vdW-DF2 run on Ca3AuIn3Ge2 [P-62m] finished: computed Eg = 0.0 eV
hybrid DFT (HSE06) run on Ta2W3, film, in (001) orientation,, thickness ≈ 8 Å, indexed as {100} in the underlying cubic cell, Mo substituted for the outermost W finished: computed Eg = 0.0 eV